First-principles data

MgCd4Zn3S8 (P3m1) by MACE-MPA-0 (machine-learned potential) (remark: without LO-TO splitting) → top optical phonon 336 cm⁻¹
NbCo3Si5 (I-4m2) by PET-OMat-S (machine-learned potential) (remark: without LO-TO splitting) → top optical phonon 380 cm⁻¹
Ga3B3P2Sb4 (Cm) by PET-OMAD-S (machine-learned potential) (remark: without LO-TO splitting) → top optical phonon 656 cm⁻¹
Ba4CuAgSb2O8 (I4/mmm) by MACE-MPA-0 (machine-learned potential) (remark: without LO-TO splitting) → top optical phonon 611 cm⁻¹
TaV2Ni6Hg3 (Cmmm) by PET-OMat-S (machine-learned potential) (remark: without LO-TO splitting) → top optical phonon 277 cm⁻¹
InAlP2 (P-4m2) by PBEsol (remark: without LO-TO splitting) → top optical phonon 413 cm⁻¹
TaRh3B (Pm-3m) by PET-MAD-S 1.6 (machine-learned potential) (remark: without LO-TO splitting) → top optical phonon 602 cm⁻¹
CuIn4 (Im-3m) by HSE06 (remark: without LO-TO splitting) → top optical phonon 188 cm⁻¹
Zr3WSe6 (R-3) by PET-OMat-S (machine-learned potential) (remark: without LO-TO splitting) → top optical phonon 241 cm⁻¹
FeCo2Pd (P3m1) by EAM (force field) (remark: without LO-TO splitting) → top optical phonon 287 cm⁻¹
C4H3BrN2 (P2_1/c), at 3 GPa by PET-MAD-S 1.6+D3(BJ) (machine-learned potential) (remark: without LO-TO splitting) → top optical phonon 3200 cm⁻¹
C6H12N2S4 (P-1), at 4 GPa by rVV10 (remark: without LO-TO splitting) → top optical phonon 3140 cm⁻¹
Cr2GeN (P6_3/mmc) by MACE-MPA-0 (machine-learned potential) (remark: without LO-TO splitting) → top optical phonon 398 cm⁻¹
RhAgCu5Al (Pmm2) by SevenNet-l3i5 (machine-learned potential) (remark: without LO-TO splitting) → top optical phonon 297 cm⁻¹
MnNiTe2O8 (P-3m1) by HSE12s (remark: doubtful: the run may have ended in a false, metastable or unconverged electronic or spin state; without LO-TO splitting) → top optical phonon 911 cm⁻¹
PbSi6C3Ge4 (Imm2) by PET-OMAD-S (machine-learned potential) (remark: without LO-TO splitting) → top optical phonon 884 cm⁻¹
MoPt7 (P-6m2) by SevenNet-l3i5 (machine-learned potential) (remark: without LO-TO splitting) → top optical phonon 174 cm⁻¹
Rh2CoNiAl4 (R-3m) by PET-OMat-S (machine-learned potential) (remark: without LO-TO splitting) → top optical phonon 330 cm⁻¹
SbTeO (I4/mmm) by SevenNet-l3i5 (machine-learned potential) (remark: without LO-TO splitting) → top optical phonon 339 cm⁻¹
Sc3WHf3N8 (R-3m) by MACE-MPA-0 (machine-learned potential) (remark: without LO-TO splitting) → top optical phonon 571 cm⁻¹
Sr2Cu2SnGe3 (Amm2) by PBEsol (remark: without LO-TO splitting) → top optical phonon 227 cm⁻¹
LaHg2Zn (Fm-3m) by PET-MAD-S 1.6 (machine-learned potential) (remark: without LO-TO splitting) → top optical phonon 124 cm⁻¹
CoCu3Ni4 (P4/mmm) by EAM (force field) (remark: without LO-TO splitting) → top optical phonon 308 cm⁻¹
UIrGa5 (P4/mmm), +1.5% [100] uniaxial strain, lateral dimensions fixed by PBEsol (remark: without LO-TO splitting) → top optical phonon 247 cm⁻¹
C10H6Ga2F4N4 (C2/m) by rVV10 (remark: without LO-TO splitting) → top optical phonon 3310 cm⁻¹
Cr4VN3 (P6_3/mmc) by PET-OMat-S (machine-learned potential) (remark: without LO-TO splitting) → top optical phonon 560 cm⁻¹
Ni9ZnP2 (P4/mmm) by PBEsol (remark: without LO-TO splitting) → top optical phonon 326 cm⁻¹
Pb2ZrTiO6 (Pmm2), (001) in-plane biaxial strain of +1.5%, no out-of-plane cell relaxation by PBEsol (remark: without LO-TO splitting) → top optical phonon 693 cm⁻¹
MgIn3 (Pm-3m) by LDA (remark: without LO-TO splitting) → top optical phonon 176 cm⁻¹
YSc2GaC (P4/mmm) by MACE-MPA-0 (machine-learned potential) (remark: without LO-TO splitting) → top optical phonon 408 cm⁻¹
Zr4Ta4SiGe3 (Pm) by PBEsol (remark: without LO-TO splitting) → top optical phonon 382 cm⁻¹
La2P (I4/mmm) by MACE-MPA-0 (machine-learned potential) (remark: without LO-TO splitting) → top optical phonon 222 cm⁻¹